Computed values

## low-cristobalite SiO2(101) carrying 4.9 single (Q³) SiOH groups per 100 Å², reaction O-H* + AsCl3 → O-AsCl2* + HCl (first ligand exchange), periodic cell with a 1.63 nm² cross section
transition-state theory on RPBE//r2SCAN+rVV10 results
remark: r2SCAN+rVV10 missed its lab check on barriers
base-10 logarithm of the forward reaction rate (s⁻¹ per vacant site) for the gaseous reactant at 1 Torr and 100 °C: -16.0
base-10 logarithm of the forward reaction rate (s⁻¹ per vacant site) for the gaseous reactant at 1 Torr and 200 °C: -12.6
base-10 logarithm of the forward reaction rate (s⁻¹ per vacant site) for the gaseous reactant at 1 Torr and 300 °C: -10.3
base-10 logarithm of the forward reaction rate (s⁻¹ per vacant site) for the gaseous reactant at 1 Torr and 400 °C: -8.7

## hydroxylated alpha-Al2O3 (0001) surface with 15.3 bridging OH groups per square nanometre, reaction O-AlBr2* + H2O → O-AlBr(OH)* + HBr (co-reactant's ligand exchange; following O-H* + AlBr3 → O-AlBr2* + HBr; the grafted Al is bonded to one O and two OH of the surface), 1.37 nm² slab cell
transition-state theory on rev-vdW-DF2//r2SCAN+rVV10 results
remark: r2SCAN+rVV10 missed its lab check on barriers; a lower path may exist; the products lie above the transition state; the saddle may be that of another motion
log₁₀ of the rate of crossing the barrier from the gas, per free site, in s⁻¹, at p = 1 Torr and T = 300 °C: 4.8
log₁₀ of the rate of crossing the barrier from the gas, per free site, in s⁻¹, at p = 1 Torr and T = 400 °C: 4.6
log k (base 10, s⁻¹) referenced to the adsorbed state, T = 100 °C: 8.0
log k (base 10, s⁻¹) referenced to the adsorbed state, T = 200 °C: 9.2
log k (base 10, s⁻¹) referenced to the adsorbed state, T = 300 °C: 10.0
log k (base 10, s⁻¹) referenced to the adsorbed state, T = 400 °C: 10.6

## bare Al(111), reaction W(CO)6 → W(CO)5* + CO* (dissociative adsorption), 1.10 nm² cell
transition-state theory on rev-vdW-DF2//r2SCAN+rVV10 results
remark: r2SCAN+rVV10 missed its lab check on barriers
log₁₀ of the rate of crossing the barrier from the gas, per free site, in s⁻¹, at p = 1 Torr and T = 100 °C: 0.6
log₁₀ of the rate of crossing the barrier from the gas, per free site, in s⁻¹, at p = 1 Torr and T = 200 °C: 0.2
log₁₀ of the rate of crossing the barrier from the gas, per free site, in s⁻¹, at p = 1 Torr and T = 300 °C: 0.0
log₁₀ of the rate of crossing the barrier from the gas, per free site, in s⁻¹, at p = 1 Torr and T = 400 °C: -0.1
log k (base 10, s⁻¹) referenced to the adsorbed state, T = 100 °C: 8.6
log k (base 10, s⁻¹) referenced to the adsorbed state, T = 200 °C: 9.0

## otherwise Cl-covered Si(001)-2×1, reaction P(SiH3)3(g) → P(SiH3)2* + SiH3* (dissociative adsorption) at the two atoms of one dimer (bare Si and bare Si), 2.36 nm² cell
transition-state theory on HSE06-D3(BJ)//r2SCAN+rVV10 results
remark: r2SCAN+rVV10 missed its lab check on barriers
base-10 logarithm of the forward reaction rate (s⁻¹ per vacant site) for the gaseous reactant at 1 Torr and 1000 °C: 3.8
decadic logarithm of the unimolecular rate constant (s⁻¹) for reaction of the adsorbed complex at 400 °C: 10.0
decadic logarithm of the unimolecular rate constant (s⁻¹) for reaction of the adsorbed complex at 600 °C: 10.6
decadic logarithm of the unimolecular rate constant (s⁻¹) for reaction of the adsorbed complex at 800 °C: 10.9
decadic logarithm of the unimolecular rate constant (s⁻¹) for reaction of the adsorbed complex at 1000 °C: 11.2

## hydrogen-covered InN(0001), reaction Ga(CH3)3(g) + H* → Ga(CH3)2* + CH4(g) (exchange with a surface group; the molecule's C atom bonds to the surface group's H atom, and the rest of the molecule stays on the surface) at a surface In atom, 3/4 ML H, 1.30 nm² supercell
transition-state theory on rev-vdW-DF2//r2SCAN+rVV10 results
remark: not checked against measurements; the barrier may be largely the molecule's release from another site
log₁₀ of the rate of crossing the barrier from the gas, per free site, in s⁻¹, at p = 1 Torr and T = 400 °C: -3.1
log₁₀ of the rate of crossing the barrier from the gas, per free site, in s⁻¹, at p = 1 Torr and T = 550 °C: -2.5
log₁₀ of the rate of crossing the barrier from the gas, per free site, in s⁻¹, at p = 1 Torr and T = 700 °C: -2.2
log k (base 10, s⁻¹) referenced to the adsorbed state, T = 400 °C: 3.5
log k (base 10, s⁻¹) referenced to the adsorbed state, T = 550 °C: 5.0
log k (base 10, s⁻¹) referenced to the adsorbed state, T = 700 °C: 6.1

## hydrogen-covered GaN(0001), reaction GeH4(g) + H* → GeH3* + H2(g) (exchange with a surface group; the molecule's H atom bonds to the surface group's H atom, and the rest of the molecule stays on the surface) at a surface Ga atom, 3/4 ML H, 1.05 nm² supercell
transition-state theory on RPBE//r2SCAN+rVV10 results
remark: not checked against measurements
log₁₀ of the rate of crossing the barrier from the gas, per free site, in s⁻¹, at p = 1 Torr and T = 700 °C: -2.3
log₁₀ of the rate of crossing the barrier from the gas, per free site, in s⁻¹, at p = 1 Torr and T = 900 °C: -1.3
log₁₀ of the rate of crossing the barrier from the gas, per free site, in s⁻¹, at p = 1 Torr and T = 1100 °C: -0.6

## H-covered Ge(111), reaction GeCl2(g) + H* → GeHCl2* (insertion in a surface bond) at a surface Ge atom, 1.25 nm² cell
transition-state theory on RPBE//r2SCAN+rVV10 results
remark: not checked against measurements
log₁₀ of the rate of crossing the barrier from the gas, per free site, in s⁻¹, at p = 1 Torr and T = 300 °C: -9.7
log₁₀ of the rate of crossing the barrier from the gas, per free site, in s⁻¹, at p = 1 Torr and T = 400 °C: -8.1
log₁₀ of the rate of crossing the barrier from the gas, per free site, in s⁻¹, at p = 1 Torr and T = 500 °C: -6.8

## clean GaAs(110), reaction H2S → SH* + H* (dissociative adsorption), 1.35 nm² slab cell
transition-state theory on rev-vdW-DF2//r2SCAN+rVV10 results
remark: r2SCAN+rVV10 missed its lab check on barriers
log₁₀ of the rate of crossing the barrier from the gas, per free site, in s⁻¹, at p = 1 Torr and T = 100 °C: -1.0
log₁₀ of the rate of crossing the barrier from the gas, per free site, in s⁻¹, at p = 1 Torr and T = 200 °C: -0.3
log₁₀ of the rate of crossing the barrier from the gas, per free site, in s⁻¹, at p = 1 Torr and T = 300 °C: 0.1
log₁₀ of the rate of crossing the barrier from the gas, per free site, in s⁻¹, at p = 1 Torr and T = 400 °C: 0.4
log k (base 10, s⁻¹) referenced to the adsorbed state, T = 100 °C: 0.7
log k (base 10, s⁻¹) referenced to the adsorbed state, T = 200 °C: 3.3